According to r²SCAN+D3(BJ), Te2P2S in R-3m has a hole mass (harmonic mean over directions) of 0.251 m_e.
At the HSE06 level, Mg5 N2 Sb2 Sr1 in I4/mmm, #139 shows a hole mass (harmonic mean over directions) of 0.163 m_e.
According to HSE03+SOC, ordered Al₀.₅In₀.₅F₂ in C2/c, #15 (remark: doubtful) has a hole mass (harmonic mean over directions) of 1.176 m_e.
At the r²SCAN+rVV10 level, Br1 Cs6 H4 I1 in C2/m, #12 (remark: doubtful) shows a hole mass (harmonic mean over directions) of 1.356 m_e.
At the r2SCAN level, Ca1 Mg2 Se3 in Immm, #71 shows a hole mass (harmonic mean over directions) of 0.449 m_e and a highest zone-centre vibration of the computed cell of 245.1 cm⁻¹.
At the GAM level, Ca2 Sr1 Te3 in P3̄m1, #164 shows a hole mass (harmonic mean over directions) of 0.361 m_e, a shear modulus (Hill average) of 20.20 GPa, a Young's modulus (Hill average) of 49.91 GPa, an elastic constant C11 of 57.02 GPa and an elastic constant C12 of 17.39 GPa.
According to r2SCAN, lithium thioindate in P3m1, #156 has a hole mass (harmonic mean over directions) of 0.681 m_e.
At the r2SCAN level, Na4AuBr2Cl in P2/m shows a hole mass (harmonic mean over directions) of 0.807 m_e.
At the PBEsol level, O3 Sn1 Ti1 in P2₁/m, #11 shows a hole mass (harmonic mean over directions) of 1.212 m_e, a shear modulus (Hill average) of 27.46 GPa, a Young's modulus (Hill average) of 68.29 GPa, a Poisson's ratio (Hill average) of 0.244 and a longitudinal speed of sound in a polycrystal of 4.011 km/s.
At the r2SCAN level, Ag2 Mg1 Se4 Ti1 in I4̄, #82 shows a hole mass (harmonic mean over directions) of 1.000 m_e, a shear modulus (Hill average) of 10.86 GPa, a Young's modulus (Hill average) of 30.44 GPa, an elastic constant C11 of 63.74 GPa and an elastic constant C12 of 46.22 GPa.
At the PBEsol level, B1 Na1 S4 Si1 in I4̄, #82 shows a hole mass (harmonic mean over directions) of 0.700 m_e, a shear modulus (Hill average) of 20.11 GPa, a Young's modulus (Hill average) of 52.28 GPa, an elastic constant C11 of 83.18 GPa and an elastic constant C12 of 23.40 GPa.
According to HSE06, O2 Se1 Sr1 Zr1 in P4mm, #99 (remark: doubtful) has a hole mass (harmonic mean over directions) of 0.958 m_e.
According to TASK, O2 Sr1 Te1 Zr1 in P4mm, #99 (remark: doubtful) has a hole mass (harmonic mean over directions) of 0.822 m_e.
At the LDA+U level, Fe1 I1 Na1 O6 in P312, #149 shows a hole mass (harmonic mean over directions) of 2.115 m_e and a largest spin moment on one atom of 1.982 μB.
At the r2SCAN level, Li4 N2 Zn1 in R3̄m, #166 shows a hole mass (harmonic mean over directions) of 1.218 m_e.
At the PBEsol level, Ge7 S3 Se4 in R3m, #160 (remark: doubtful: the gap is so narrow that the bands may be inverted) shows a hole mass (harmonic mean over directions) of 0.182 m_e.
According to PBEsol, Al3 Hf1 Ir3 Mg3 Zr2 in Imm2, #44 (remark: doubtful) has a hole mass (harmonic mean over directions) of 0.622 m_e.
At the PBEsol+D3 level, Be1 Cd1 Ge2 P4 in I4̄, #82 shows a hole mass (harmonic mean over directions) of 0.223 m_e.
According to r2SCAN, K3AgO2 in Ibam (remark: doubtful) has a hole mass (harmonic mean over directions) of 5.007 m_e.
At the r2SCAN level, Al2 B1 Ga3 P6 in P3m1, #156 shows a hole mass (harmonic mean over directions) of 0.291 m_e.
According to PBEsol, barium yttrium oxide in Fd3̄m, #227 has a hole mass (harmonic mean over directions) of 1.380 m_e, a shear modulus (Hill average) of 34.07 GPa, a Young's modulus (Hill average) of 92.86 GPa, a Poisson's ratio (Hill average) of 0.363 and a longitudinal speed of sound in a polycrystal of 5.505 km/s. When BaY2O4 (orthorhombic, Pnma) is measured, the Young's modulus is 108 GPa.
According to mTASK, B4PAsSb2 in Pmm2 has a hole mass (harmonic mean over directions) of 0.194 m_e.
According to r2SCAN, Au1 Cl1 Cs1 F2 in C2/m, #12 (remark: doubtful) has a hole mass (harmonic mean over directions) of 4.268 m_e.
At the SOGGA level, ordered Hg₀.₂₅Zn₀.₇₅S₀.₇₅Se₀.₂₅ in R3m, #160 shows a hole mass (harmonic mean over directions) of 0.275 m_e.
At the PBEsol level, Ag1 Al2 Li1 Te4 in I4̄, #82 shows a hole mass (harmonic mean over directions) of 0.375 m_e, a shear modulus (Hill average) of 14.90 GPa, a Young's modulus (Hill average) of 39.59 GPa, an elastic constant C11 of 52.07 GPa and an elastic constant C12 of 30.33 GPa.
According to LDA, Al3 As1 P2 in P3m1, #156 has a hole mass (harmonic mean over directions) of 0.303 m_e.
At the r2SCAN level, ordered MgSiP₁.₅As₀.₅ in C2, #5 shows a hole mass (harmonic mean over directions) of 0.344 m_e, a shear modulus (Hill average) of 36.79 GPa, a Young's modulus (Hill average) of 95.11 GPa, a Poisson's ratio (Hill average) of 0.292 and a longitudinal speed of sound in a polycrystal of 6.885 km/s.
At the r²SCAN+rVV10 level, S2 Sb2 Te1 in R3m, #160 shows a hole mass (harmonic mean over directions) of 0.308 m_e.
At the TASK level, zinc indium selenide in R3m, #160 shows a hole mass (harmonic mean over directions) of 0.344 m_e.
According to PBEsol, Ge1 N2 Sr1 in I4̄2d, #122 has a hole mass (harmonic mean over directions) of 0.865 m_e, a shear modulus (Hill average) of 57.79 GPa, a Young's modulus (Hill average) of 148.6 GPa, an elastic constant C11 of 270.4 GPa and an elastic constant C12 of 74.85 GPa.
According to PBEsol, Pb4 Se2 Te3 Zn1 in I4̄m2, #119 (remark: doubtful: the gap is so narrow that the bands may be inverted) has a hole mass (harmonic mean over directions) of 0.524 m_e.
According to r²SCAN+D4, AgCd2GaO4 in Pmn21 (remark: doubtful) has a hole mass (harmonic mean over directions) of 3.248 m_e.